DFT results

YInSe3 in R3m, sheet, 3 layers; r²SCAN+D3(BJ) (remark: doubtful); work function 3.7 eV
Ti3MoRh2 in P-3m1, (10-10) surface, 11.3 Å film; AM05; work function 3.2 eV
Nb5Au in Cmmm, (100) surface, 6.9 Å film; r2SCAN; work function 4.5 eV
ordered RuGe0.5Sn0.5 in #123, (110) surface, 6.5-Å-thick slab; r2SCAN; work function 4.6 eV
Ta4Co5 in I4/mmm, (100) surface, 8.0 Å film; r2SCAN; work function 3.9 eV
RhNi5Cu6 in #10, (001) surface, 12.3-Å-thick slab; PBEsol; work function 5.1 eV
NbPd4 in #87, (100) surface, 15.6-Å-thick slab; vdW-DF3-opt2; work function 4.8 eV
La3GaSi in P21/m, (010) surface, 7.3 Å film; r2SCAN; work function 3.3 eV